Formula; Space group; System; Functional; Remark; Result
LiGaC; P63/mmc; -; PET-OMAD-S (machine-learned potential); -; energy of formation 0.24 eV/atom
V2Sn2S5Se3; Pm; -; rev-vdW-DF2; -; energy of formation -0.59 eV/atom
GdPdGe; P-62m; -; MACE-MPA-0 (machine-learned potential); -; bulk modulus 88 GPa
FeNiTe; P-3m1; -; rev-vdW-DF2; -; volume 17.6 Å³/atom
C6H11AuCl2S3; P2_12_12_1; +2% uniaxial strain along [001]; HSE06+D3; -; "theoretical smallest direct gap 4.719 eV; hole mass (harmonic mean over directions) 4.881 m_e"
AuGeSb; F-43m; +2% uniaxial strain along [110]; r2SCAN meta-GGA; -; "density of states within about 0.2 eV of the Fermi level 0.255 states/eV per atom; mean Fermi velocity 7.618 10⁵ m/s; energy relative to the unstrained cell 0.933 meV/atom; uniaxial stress, positive in tension 0.731 GPa"
BaSrH2Br4; P1; P1 order with 58% unlike pairs; HSE06 hybrid DFT; -; energy relative to the Pm order 5.068 meV/atom
SrNiSO6; P312; -; DD-RSH-CAM; -; theoretical band gap 3.86 eV
BaPb4Te5; Immm; -; r2SCAN meta-GGA; -; energy of formation -0.81 eV/atom
MgScIr4; F-43m; -; GGA-PBEsol; -; "density of states within about 0.2 eV of the Fermi level 0.899 states/eV per atom; shear modulus (Hill average) 90.41 GPa; Young's modulus (Hill average) 239.3 GPa; elastic constant C11 308.6 GPa; elastic constant C12 184.7 GPa; elastic constant C44 116.5 GPa"
SrLaCd2Si2; Pmma; -; r2SCAN+rVV10; -; density of states within about 0.4 eV of the Fermi level 0.500 states/eV per atom
InGa4NAs4; R3m; -; PET-MAD-S 1.6 (machine-learned potential); -; lowest optical phonon at the zone centre (negative if imaginary) 40.99 cm⁻¹
Ta2NiAs; P21/m; -; r2SCAN meta-GGA; -; energy of formation -0.45 eV/atom
HfSn3S6Se2; P3m1; +3% biaxial strain in the (10-10) plane; PET-OMAD-S+D3(BJ) (machine-learned potential); -; "energy relative to the unstrained cell 9.975 meV/atom; mean in-plane stress, positive in tension 2.299 GPa"
Hf4MgN2Se; P-6m2; -; r2SCAN meta-GGA; -; "density 10.83 g/cm³; mean distance to the nearest neighbour 2.420 Å; lattice constant a 3.299 Å; lattice constant c 13.75 Å; mean distance from the Se site to its 6 nearest neighbours 2.718 Å"
WMg6; Fm-3m; -; DFT-LDA; -; "density of states within about 0.2 eV of the Fermi level 1.015 states/eV per atom; shear modulus (Hill average) 28.57 GPa; Young's modulus (Hill average) 74.11 GPa; elastic constant C11 82.63 GPa; elastic constant C12 50.00 GPa; elastic constant C44 41.57 GPa"
SrScS2; R-3m; -; HSE12s; -; lowest optical phonon at the zone centre (negative if imaginary) 147.4 cm⁻¹
Fe2Pd5; C2/c; -2.4% uniaxial strain along [010]; GGA-PBEsol; -; "lattice constant a 12.15 Å; lattice constant b 4.528 Å; lattice constant c 7.056 Å; density 11.05 g/cm³; mean distance to the nearest neighbour 2.606 Å; shortest distance from Pd to its first shell of neighbours 2.595 Å"
PtCu4In; P-6m2; -; r2SCAN meta-GGA; -; density of states within about 0.2 eV of the Fermi level 0.349 states/eV per atom
Nb2TiGeC4; P3m1; on the lattice of Nb2TiSiC4; GGA-PBEsol; -; bulk modulus 205 GPa
Ga2Si2S5O; Cm; -; GGA-PBEsol; doubtful; "mean electronic relative permittivity 7.912; long-wavelength refractive index (mean over directions) 2.813"
RbTaF6; R-3m; -; PET-MAD-S 1.6 (machine-learned potential); -; lowest optical phonon at the zone centre (negative if imaginary) -78.82 cm⁻¹
C18H12N4; P-1; at 1.5 GPa; HSE06+D3; doubtful; hole mass (harmonic mean over directions) 0.649 m_e
Ni3Ga; I4/mmm; -; r2SCAN meta-GGA; doubtful: the average over energy may be far from the value at the Fermi level itself, and can even change the other way; density of states within about 0.2 eV of the Fermi level 1.319 states/eV per atom